Calculated properties

| Formula | Space group | Functional | Optical transition energy (median) [eV] |
|---|---|---|---|
| PbBi2HfO6 | R3 | HSE06+BSE | 5.682 |